First-principles data

a regular Si-Si bond with added S near the interface of nitrided SiO2 on Si(001), 1.2 Å into the Si from interface 1; DFT (r2SCAN) (remark: one site in one model; shallow levels aren't counted); most stable charge state over the full Si bandgap 0.00 e